Calculated properties

| compound | space group | functional | computed band gap [eV] |
|---|---|---|---|
| K2CuAgHf2Te6 | Amm2, No. 38 | SCAN | 0.00 |